crystal	symmetry	case	method	result	expt.
LiWSe2	P-1	-	r2SCAN meta-GGA	heat of formation -0.8 eV per atom	-
orthorhombic lanthanum orthoferrite	-	transition: Néel	r²SCAN+U linear response	mean-field T_N from linear-response exchange constants 776 K; θCW (linear response) -714 K; width of the magnon spectrum calculated by linear response 87 meV; magnon velocity from linear response 30.5 km/s	Curie-Weiss temperature -2000 K (very approximate, Curie-Weiss law poorly obeyed)
NiZrWO6	P312	-	r²SCAN+U	heat of formation -2.4 eV per atom	-
LuY2Ge2	P4/mbm	-	r2SCAN meta-GGA	ρ 6.96 g/cc; atomisation energy per atom 4.96 eV per atom; DOS at EF 0.712 per eV per atom	-
V2CN	R3m	-	r2SCAN meta-GGA	magnetic moment 0.0 μ_B/atom	-
Ag2RaSnS4	I-42m	-	HSE06 hybrid DFT	calculated VBM–CBM gap 1.3 eV	-
ScRhBi	F-43m	-	r2SCAN meta-GGA	magnetic moment 0.0 μ_B/atom	-
BaS	F-43m	-	r²SCAN+rVV10	ρ 3.28 g/cc; atomisation energy per atom 4.76 eV per atom	BaS (Fm-3m): cohesive energy 218 kcal/mol; BaS (cubic, Fm-3m): density 4.3 g/cm³ (293 K)